Q: What does ωB97M-V//ωB97X-D3(BJ) give for gaseous Sn(CH2SiMe3)Cl3 (name: trichloro(trimethylsilylmethyl)tin) (remark: not checked against measurements)?
A: The IE_v is 10.41 eV, the vertical electron affinity is 0.21 eV, the adiabatic EA is 1.77 eV and the negative-ion vertical detachment energy is 3.35 eV.

Q: What does r2SCAN-D4//ωB97X-D3(BJ) give for gaseous SiMe3(OMe) (name: methoxytrimethylsilane) (remark: not checked against measurements)?
A: The IE_v is 9.27 eV and the adiabatic IP is 8.87 eV.

Q: What does PBE0-D3(BJ)//ωB97X-D3(BJ) give for gaseous MoMe2 (name: dimethylmolybdenum) (remark: not checked against measurements)?
A: The IE_v is 7.49 eV, the adiabatic IP is 7.40 eV and the vertical electron affinity is 0.26 eV.

Task: estimate the PBE0-D3(BJ)//ωB97X-D3(BJ) result for gaseous MgH(NMe2) (name: (dimethylamido)hydridomagnesium) (remark: not checked against measurements).
Answer: IE_v 7.39 eV, adiabatic IP 7.14 eV, adiabatic EA 0.41 eV and negative-ion vertical detachment energy 0.94 eV

Q: What does B2GP-PLYP-D3(BJ)//ωB97X-D3(BJ) give for gaseous LaFCl2 (name: dichlorofluorolanthanum)?
A: The IE_v is 11.03 eV.

Task: estimate the CCSD(T)//ωB97X-D3(BJ) result for gaseous ScCl2(SH) (name: dichloro(sulfanyl)scandium) (remark: not checked against measurements).
Answer: IE_v 10.30 eV, adiabatic IP 9.69 eV, vertical electron affinity 1.40 eV, adiabatic EA 1.62 eV and negative-ion vertical detachment energy 1.88 eV

Task: estimate the PBE0-D3(BJ)//ωB97X-D3(BJ) result for gaseous HfF2(OH) (name: difluoro(hydroxo)hafnium) (remark: not checked against measurements).
Answer: IE_v 7.82 eV, adiabatic IP 7.45 eV, vertical electron affinity 0.79 eV, adiabatic EA 0.86 eV and negative-ion vertical detachment energy 1.17 eV

Task: estimate the ωB97M-V//ωB97X-D3(BJ) result for gaseous Hf(EtCp)(NMe2) (name: (dimethylamido)(ethylcyclopentadienyl)hafnium) (remark: not checked against measurements; spin-contaminated).
Answer: IE_v 5.99 eV, adiabatic ionization energy (rearranged cation) 5.19 eV, vertical electron affinity 0.18 eV, adiabatic EA 0.24 eV and negative-ion vertical detachment energy 0.29 eV